According to r2SCAN+U, a (10$\bar{1}$0)-oriented SrNi$_{2}$F$_{6}$ surface (space group No. 162) (SrF$_{2}$-terminated, with Ni beneath, from the bulk band edges) has an E$_{vac}$ − E$_{VBM}$ of 6.28 eV.
According to r2SCAN+U, a (010)-oriented CsVF$_{4}$ surface (space group No. 13) (Cs-terminated, with Cs and 4 F beneath, from the bulk band edges) has an E$_{vac}$ − E$_{VBM}$ of 3.47 eV.
At the r2SCAN meta-GGA level, a (100)-oriented CaLaAl$_{3}$O$_{7}$ surface (space group No. 35) (terminated by a half-occupied layer of O, with La$_{2}$Al$_{2}$O$_{4}$ beneath, from the bulk band edges) shows an E$_{vac}$ − E$_{VBM}$ of 6.52 eV.
At the HSE06 hybrid DFT level, a (100)-oriented C$_{7}$H$_{7}$KO$_{6}$S surface (space group No. 2) (H$_{2}$O$_{2}$-terminated, with 2 H beneath, from the bulk band edges) shows an E$_{vac}$ − E$_{VBM}$ of 7.38 eV.